Simulation summary

PtCu2 (P-3m1, no. 164), nickel on the platinum site (NiPt), 1/9 substitution by DFT-PBE -> DOS near EF (about ±0.4 eV) 0.424 states/eV per atom